Calculated properties

## Ca2PdPt5Al4 (Cmmm)
hybrid DFT (HSE06) results
calculated energy gap: 0.0 eV

## Ca4Mg2As2BiSb (Cm), +1% uniaxial strain along [001], other dimensions held
PBE0 results
calculated energy gap: 2.2 eV

## In₃Ga₂AlP₆ (Pm, monoclinic)
DFT-PBEsol results
enthalpy of formation: -0.3 eV atom⁻¹

## SiCl₂F₃I (Cmce, orthorhombic)
rVV10 results
remark: without LO-TO splitting
highest Γ-point phonon frequency: 958 1/cm